| formula | symmetry | system | method | remark | result |
|---|---|---|---|---|---|
| tetragonal (P42/nmc) HfO2 with Tb on 12.5% of the cation sites and compensating vacancies on 3.12% of the O sites | - | stress-free, one quasi-random Hf28Tb4O62 cell | DFT (PBEsol) | not checked against measurements; the tetragonal cell is distorted, and is tetragonal only on average; the cell is held, and may deform if free | one third of the trace of the optical dielectric tensor 5.05 |
| a free-standing (100) film of 8 cation layers cut from α-PbO2-type (Pbcn) TiO2 | - | indexed on a 4.5 × 5.5 × 4.9 Å cell, bare | r2SCAN+rVV10 | not checked against measurements | average net cation charge from Bader analysis in cation layer 1 from the surface, mean of both surfaces 2.24 e; average net cation charge from Bader analysis in cation layer 2 from the surface, mean of both surfaces 2.35 e; average net cation charge from Bader analysis in cation layer 3 from the surface, mean of both surfaces 2.35 e; average net cation charge from Bader analysis in cation layer 4 from the surface, mean of both surfaces 2.35 e |
| polar dissociation of an isolated RuF3 molecule to RuF2⁺ and F⁻ by electron impact | - | - | ωB97M-V//ωB97X-D3(BJ) | not checked against measurements | thermodynamic threshold energy at 0 K 10.15 eV |
| hydroxylated α-Al$_2$O$_3$(0001) surface with 15.3 bridging OH groups per nm² | - | O atom (in C2F3O2; bonded to C; accepting an H bond from O) of the adsorbed product of the step OH* + CF3COOH → O2CCF3* + H2O, coverage 0.73 per nm² | r2SCAN ΔSCF on r2SCAN+rVV10 geometries | its lab check passed, but had no case like this; the product may have lower forms; less sure, as electrons probably drifted into a level that the hole pulls down | oxygen 1s ionisation energy referred to the adsorbate-free surface's vacuum level after calibration against a single measured line 536.35 eV; O 1s binding energy shift relative to the substrate peak 2.11 eV; core-hole screening contribution to the O 1s BE shift relative to the substrate signal 0.53 eV |
| Ge | - | lattice vacancy (VGe), net spin 0 μB at charge 0 and 1 μB at charge -1 | HSE06 + one-dimensional multiphonon theory | the spin is unsure; the carrier changes its orbital on the way; from an extrapolated curve; other routes probably dominate; such values missed their lab check badly, and real capture can be far faster | direct multiphonon hole capture cross-section at 300 K, charge state -1 1.3e-17 cm²; direct multiphonon hole capture cross-section at 150 K, charge state -1 7.4e-20 cm²; direct multiphonon hole capture cross-section at 450 K, charge state -1 1.5e-16 cm²; direct multiphonon rate coefficient for hole capture at T = 300 K into the defect with initial charge q = -1 2.5e-10 cm³/s; apparent activation energy E$_σ$ for hole capture at charge -1, from the cross-section near 300 K 0.17 eV |
| hydroxyl-terminated bixbyite In$_2$O$_3$(111) with 3.4 bridging OH groups per square nanometer | - | C atom (in C2H5S; bonded to 3 H and C) of the adsorbed product of the step OH* + EtSH → SEt* + H2O, coverage 0.56 per nm² | r2SCAN on r2SCAN+rVV10 geometries | the product may have lower forms | net Bader charge of the carbon atom in the ground state 0.03 e; atoms-in-molecules (AIM) charge on C with the core vacancy present and its charge counted -1.10 e; ΔN$_{Bader}$ of the adsorbate (core-hole state minus ground state, overestimates charge transfer) 0.18 |
| sinoite (N$_2$OSi$_2$) | - | Co on the Si site (CoSi) | r2SCAN meta-GGA | - | net atomic charge of Co from Bader analysis, defect charge state +1 1.46 e; net atomic charge of Co from Bader analysis, defect charge state 0 1.60 e; net atomic charge of Co from Bader analysis, defect charge state -1 1.49 e; net atomic charge of Co from Bader analysis, defect charge state -2 1.22 e |
| Al$_2$Cu | I4/mcm | Li diffusion by exchange with a vacancy, on Al's site, paired with a vacancy of Al | r2SCAN meta-GGA | not checked against measurements | solute–vacancy binding enthalpy at 0 K (positive when the pair is bound) 0.50 eV |
| bare TiN(100) | - | reaction BuCCH → C6H9* + H* (by C-H scission, with the H going to the surface's N; BuCCH = 1-hexyne), 1.16 nm² cell | rev-vdW-DF2//r2SCAN+rVV10 | r2SCAN+rVV10 missed its lab check on barriers | E$_a$ from the adsorbed state 0.95 eV; E$_{TS}$ − E(separated reactants) 0.16 eV |
| Ge dangling bond with mixed back-bonding (two Si, one Ge) near SiO$_2$-covered relaxed Si$_{0.5}$Ge$_{0.5}$(001) | - | 0.9 Å into the Si0.5Ge0.5 from interface 1, total charge 0, reaction: Ge• + HF → Ge-F + H | r2SCAN meta-GGA | one path at one site in one model; the released atom ends up bonded, not free; the products have a lower arrangement; only H's modes are counted; not checked against measurements | ZPE correction to E$_a$,fwd with ordinary hydrogen (protium) -0.210 eV; zero-point energy contribution to the forward reaction barrier for deuterium -0.148 eV; zero-point correction to the reverse barrier with hydrogen -0.102 eV; zero-point contribution to the barrier of the back reaction with deuterium -0.072 eV; zero-point energy of the products minus that of the reactants, with hydrogen -0.107 eV; zero-point energy correction to the reaction energy, with deuterium -0.076 eV |
| a free-standing (001) film of 2 cation layers cut from monoclinic (P21/c) ZrO2 | - | bare | r2SCAN+rVV10 | not checked against measurements; it may have no barrier to the lower form; only metastable; the k-mesh can miss a band edge | mean IE of the two faces 7.13 eV; electron affinity referenced to the mean vacuum level of the two surfaces 3.31 eV; calculated band gap (counting any surface states) 3.82 eV |
| aqueous Ge–Si oxidation reaction between H$_2$O$_2$ and the Ge(SiH$_3$)(OH)$_2$–SiH$_3$ molecular cluster model of SiGe | - | no further explicit waters, etchant at 1 mol/L, one-step oxidation | r2SCAN-D4/SMD//B3LYP-D4 | this method missed its lab check | Gibbs free energy of the reactant complex relative to the separated reactants at 25 °C 15.4 kJ mol⁻¹; Gibbs energy of the transition state relative to the separated reactants (Ge-O forms, Si-O forms, Ge-Si breaks, O-O breaks and H transfer, 25 °C) 88.9 kJ/mol; ΔG of the product complex vs. separated reactants (25 °C) -443.2 kJ mol⁻¹ |
| F/Si(100)-(2×1) with F-Si-Si-F dimers | - | etch step (*Si)2(*SiF)SiF + F2(g) → (*Si)(*SiF)SiF2 + *SiF (F2 breaking the Si-Si back bond; doped with As; As in place of a subsurface Si, two bonds from the site), 1.18 nm² cell | r2SCAN+rVV10 | a state is metallic, and so sensitive to the k-mesh; its k-points omit Γ, so the gap may be too wide | calculated band gap of the thin slab before the reaction step, including surface states 0.00 eV |
| perovskite-type SrTiO$_3$/SrHfO$_3$ superlattice with (111) interfaces | - | 2 and 2 cation planes in turn, stress-free, space group Pc, pseudocubic axes a ≤ b ≤ c | DFT (PBEsol) | not checked against measurements | lattice constant a 3.977 Å; lattice constant b 3.988 Å; c-axis length 3.988 Å; cell volume per formula unit 63.26 Å3; average cation–anion–cation bond angle between linked octahedra 162.4 degrees; greatest deviation of any interaxial angle from 90° 0.2 degrees |
| the gas-phase dissociative ionization e⁻ + SiHBrI2 → SiHI2 + Br⁺ + 2 e⁻ | - | - | r2SCAN-D4//ωB97X-D3(BJ) | not checked against measurements | thermodynamic threshold energy at 0 K 15.46 eV |
| β-Si$_3$N$_4$(0001) with 6.0 NH$_2$/nm² and 6.0 NH/nm² | - | band of the scissor of NH2 bonded to two Si (one mode per cell) at the reacting site after the step N-H* + MoF6 → N-MoF5* + HF, 1.5 nm² cell | rev-vdW-DF2 | such values missed their lab check in r2SCAN+rVV10; the product may have lower forms | harmonic frequency 1545 cm⁻¹ |
| e + GaF$_3$(C$_2$H$_4$) → C$_2$H$_4$ + GaF$_3$+ + 2e (dissociative ionization, gas phase) | - | - | PBE0-D3(BJ)//ωB97X-D3(BJ) | not checked against measurements | thermodynamic threshold energy at 0 K 14.37 eV |
| a-InGaZnO (In:Ga:Zn = 3:1:2) | - | O atom (bonded to 2 In and 1 Ga; 3.13 Å from the defect) at an O vacancy holding one H (charge +1; as H on metal; the missing O was bonded to 3 In; nearest metals In at 2.0 Å, In at 2.0 Å, In at 2.2 Å, Ga at 3.5 Å and Zn at 3.7 Å) | r2SCAN meta-GGA | not checked against measurements; a learned potential made the glass; without the cell's charged background, about 0.2 eV higher per unit of positive charge; with the core hole its sign may differ | initial-state O 1s core-level shift (CLS) from the mean O binding energy in the defect-free film 0.25 eV; initial-state oxygen 1s core-electron binding energy minus that of the same atom without the defect 0.20 eV |
| Al vacancy on Al-terminated D023 Al3Zr(110) | - | ideal cut, lowest-energy termination | RPBE + transition-state theory with r2SCAN vibrations | the same calculation in r2SCAN missed its lab check on pure metals' adatoms | log10 D$_{defect}$ (cm²/s) at 300 °C, ⊥ [$\bar{1}$10] -12.1; log10 of the surface mass-transport diffusivity δD (cm³/s) at 100 °C across [$\bar{1}$10], stoichiometric crystal -34.0; log10 of the surface mass-transport diffusivity δD (cm³/s) at 300 °C across [$\bar{1}$10], stoichiometric crystal -25.4; log10 of the surface mass-transport diffusivity δD (cm³/s) at 400 °C across [$\bar{1}$10], stoichiometric crystal -23.0 |
| amorphous In-Zn oxide (In:Zn = 1:5) | - | Zn atom (bonded to 5 O at 1.99 to 2.36 Å), defect-free, quenched sample 1 | LAK on r2SCAN geometries | such values missed their lab check; a learned potential made the glass | electric quadrupole interaction constant C_Q(⁶⁷Zn) 26.4 MHz |
| a-InGaZnO (In:Ga:Zn = 4:2:3) | - | Ga atom (bonded to 5 O; 3.96 Å from the defect) at an O vacancy (charge +2; the missing O was bonded to 4 In; nearest metals In at 2.3 Å, In at 2.3 Å, In at 2.6 Å, In at 2.6 Å and In at 3.3 Å) | LAK on r2SCAN geometries | such values missed their lab check; a learned potential made the glass | C_Q (e²qQ/h) of ⁷¹Ga 13.7 MHz |
| oxygen vacancy near the a-Al$_2$O$_3$/a-SiO$_2$ interface | - | 4.5 Å into the amorphous SiO2 from interface 2, at a site bonded to 2 Si | HSE06 hybrid DFT | one site in one model; a metastable level; this method missed its lab check; includes rebonding | ΔQ between the relaxed geometries of charge states +1 and 0 12.8 amu^½ Å |
| Si-terminated CoSi$_2$(111) surface with one Si atom at 6.1 Å depth replaced by Ti | - | - | BEEF-vdW on rescaled rev-vdW-DF2 geometries | the same calculation in rev-vdW-DF2 missed its lab check on pure metals; the thin clean slab is slightly more stable with its upper planes slid | energy to replace one silicon atom with titanium using the elemental solids as reservoirs -0.16 eV |
| clean Ru(0001) surface | - | reaction Hhfac → hfac* + H* (by O-H scission; Hhfac = hexafluoroacetylacetone (enol)), 1.01 nm² cell, gas at 10 Pa | transition-state theory on r2SCAN+rVV10 | this method missed its lab check on sticking probabilities; with estimated vibrations | log10 of the attempt frequency for reaction from the adsorbed state in s⁻¹ at 250 °C 13.2; log10 k$_{fwd}$ (k$_{fwd}$ in s⁻¹, adsorbed reactant) at 250 °C 6.8 |
| gaseous GeH3(OiPr)⁻ | - | doublet, anion of: isopropoxygermane | ωB97X-D3(BJ) | the ion is at best metastable | maximum Hirshfeld spin population on a single terminal H atom bonded to the central Ge 0.17; Hirshfeld spin population on the isopropoxide ligand 0.22 |
| free-standing (010) slab of polar orthorhombic (Pca21) HfO$_2$ with 2 cation layers | - | polar axis c, in-plane lattice relaxed, with areas as cut, bare | r2SCAN on r2SCAN+rVV10 geometries | not checked against measurements | parent-crystal ΔE vs. bulk monoclinic (P21/c) 61.7 meV per cation |
| the aqueous cleavage of the Si-O bond of Si(NH2)(OH)2-OSiH3 (a cluster model of silicon oxynitride) by HF2⁻ | - | 3 further explicit waters, etchant at 1 mol/L, associative path | r2SCAN-D4/SMD//B3LYP-D4 | this method missed its lab check; probably overstates the barrier, as another protonated group would leave first | Gibbs energy of activation at 25 °C taken as the largest increase from the reactants or any preceding minimum 56.3 kJ mol⁻¹; log10(k$_{Eyring}$/s⁻¹) per bond at 25 °C with 1 mol/L etchant 2.9 |
| amorphous SiO2 with 4.1 OH per nm² | - | loss peak (mostly the O-H stretch of hydrogen-bonded OH bonded to Si; the lower in wavenumber of 2 such) in the infrared difference spectrum (after less before, reacting groups only, field normal to the surface, 20 cm-1 line width) of the step O-H* + O-SiMe2(NMe2)* → (O)2SiMe2* + HNMe2 (earlier: SiMe2(NMe2)2 binds at O-H and loses NMe2 as HNMe2), 1.5 nm² cell | r2SCAN+rVV10 | such values missed their lab check in r2SCAN+rVV10; one small patch, and a learned potential made the glass; the product may have lower forms | harmonic frequency 3010 cm⁻¹ |
| Cu | Fm-3m | free-standing 0.83 nm thick (111) film, 4 atomic layers, 300 K, current along [1-21] | RPBE on rescaled r2SCAN geometries | not checked against measurements | ballistic conductance divided by width (G$_b$/W) 11.8 G₀/nm; ballistic conductance per unit cross-sectional area 1.08 ×10¹⁵ S/m²; per-area ballistic conductance ratio (G/A)/(G/A)_bulk 1.00; electrical conductivity normalized to the bulk value for the same constant relaxation time 0.982 |
| a-InGaZnO (In:Ga:Zn = 1:1:4) | - | O atom (bonded to 1 In and 3 Zn; 3.17 Å from the defect) at an O vacancy holding one H (charge -1; as H on metal; the missing O was bonded to 1 In, 1 Ga and 2 Zn; nearest metals Zn at 1.6 Å, In at 1.6 Å, Zn at 2.1 Å, Zn at 2.4 Å and Ga at 2.9 Å) | HSE06 on r2SCAN geometries | such values missed their lab check; a learned potential made the glass; it may ionize in a larger cell; metals trap two of the electrons, and in HSE06 such forms are almost never as stable as charge +1 | NQCC C_Q for ¹⁷O 3.15 MHz |
| interstitial hydrogen in amorphous indium gallium zinc oxide (In:Ga:Zn = 1:2:1) | - | 171-atom sample no. 5, Fermi level at the conduction band minimum, against ½H2 | HSE06 hybrid DFT | a learned potential made the glass; the activation energy is too high, to judge by measurements; the highest saddle's energy is only estimated | sum of the lowest formation energy and the long-range migration barrier, charge +1 0.55 eV |
| Ni$_2$Si | Pnma | Pt on the Si site (PtSi) | PBEsol + defect scattering theory | not checked against measurements | Δρ$_0$,avg/c in the dilute limit 23.1 μΩ cm per at.% |